Computed values

orthorhombic Ca3GeS4 in Pmm2, no. 25 | TASK | calculated VBM–CBM gap 1.57 eV
BaSrLu2Se6 in Cm, on the lattice of BaSrSc2Se6 | HSE12+SOC | calculated VBM–CBM gap 2.96 eV
HfTiSi2O8 in C222, -1.5% uniaxial strain along [010] | r2SCAN+D3(BJ)-ATM | calculated VBM–CBM gap 2.82 eV
Bi3AlS6 in R3m, on the lattice of Bi3AlSe6 | r2SCAN+D4 | calculated VBM–CBM gap 1.40 eV
cubic CdCu4Ca in F-43m, no. 216 | DFT-r2SCAN | calculated VBM–CBM gap 0.00 eV
spinel Al2CdO4, +3% shear, axes [110] and [001] | WC | calculated VBM–CBM gap 2.61 eV
orthorhombic MoV in Imma, no. 74 | DFT-r2SCAN | calculated VBM–CBM gap 0.00 eV
Ta3Zr5 in P4/mmm | LDA (VWN) | calculated VBM–CBM gap 0.00 eV
tetragonal SnNi6Ta in P4/mmm, no. 123, biaxially strained by +2% in the (110) plane | LDA (VWN) | calculated VBM–CBM gap 0.00 eV
monoclinic InAg6 in C2/m, no. 12, with the lattice vectors of Ag6Al | HISS | calculated VBM–CBM gap 0.00 eV
tetragonal BaSrO2 in I4_1/amd, no. 141 | SOGGA11 | calculated VBM–CBM gap 2.58 eV
Pb5SnSe3Te3 in P3m1 | revTPSS | calculated VBM–CBM gap 0.44 eV